compound  space group  system  functional  remark  result
orthorhombic Ca2CoO3  Immm  -  DFT (r2SCAN)  -  largest spin moment on one atom 0.996 μB
(010) orthorhombic NbW4Mo2 surface  Fmm2  8.9 Å film  DFT (r2SCAN)  -  mean distance to the nearest neighbour 2.691 Å; distance between the film's outermost nuclei 6.901 Å; shortest distance between two atoms 2.660 Å
In2BiTe  Cmcm  (001) surface, 12.3 Å film  DFT (r2SCAN)  doubtful: the gap is so narrow that the bands may be crossed or inverted  computed band gap 0.13 eV
trigonal ordered Zr0.5Ti0.5SeTe  P3m1  Br-on-Te substitution (Br_Te) (next to 3 Ti), 1 in 8  r2SCAN+D3(BJ)  -  density of states within about 0.4 eV of the Fermi level 0.503 states/eV per atom
(11-20) trigonal V2PdAgS4 surface  P-3m1  7.8 Å film  r2SCAN+rVV10  -  density of states within about 0.2 eV of the Fermi level 0.395 states/eV per atom; spin polarisation near the Fermi level -24.38 %; largest spin moment on one atom 1.949 μB
orthorhombic BeZn3S2Se2  Cmm2  neutral Be vacancy (V_Be), 32-atom cell  hybrid DFT (HSE06)  -  computed widest gap near the Fermi level 3.114 eV; computed gap between filled and empty levels 0.000 eV
tetragonal Ta2WCo12  I4/m  -  PET-OMat-S (machine-learned potential)  -  elastic Debye temperature 412.4 K
La2NiAl4Ge2  I4/mmm  Ca substituting for La, 1 in 8  hybrid DFT (HSE06)  -  density of states within about 0.4 eV of the Fermi level 0.338 states/eV per atom
Rh2InSn  -  (100) surface slab, about 9 Å thick ({110} on the underlying cubic axes), with Mg for the outermost In  DFT (r2SCAN)  -  work function 4.39 eV
AuAsTe  -  (010) surface slab, about 8 Å thick (on the ordered crystal's own axes), with Bi for the outermost As  DFT (PBEsol)  -  computed band gap 0.00 eV
cubic Li3SrNb4O12  Im-3  neutral O vacancy (V_O), 40-atom cell  HISS  -  density of states within about 0.4 eV of the Fermi level 0.146 states/eV per atom
tetragonal La2Pd5Zn2  P4/mmm  neutral Zn vacancy (V_Zn), 36-atom cell, from the pure elements  SevenNet-l3i5 (machine-learned potential)  -  formation energy 1.06 eV
rhombohedral Ag3TeS3F  R3m  -  DFT-LDA  -  computed band gap 1.06 eV
tetragonal FeIrO4  I4_1md  Co-on-Fe substitution (Co_Fe), 1 in 4  vdW-DF-cx  doubtful: it includes the strain energy of another functional's geometry  substitution energy 0.69 eV
tetragonal MnRhAsO  P4/nmm  neutral Mn vacancy (V_Mn), 32-atom cell  r2SCAN+rVV10  -  density of states within about 0.4 eV of the Fermi level 0.191 states/eV per atom; spin polarisation near the Fermi level 29.43 %; net spin moment of the cell 5.416 μB; largest spin moment on one atom 4.148 μB
(010) monoclinic Pb5CdS6 surface  C2/m  12.3 Å film  BEEF-vdW  doubtful: it includes the strain energy of another functional's geometry  surface energy 0.35 J/m2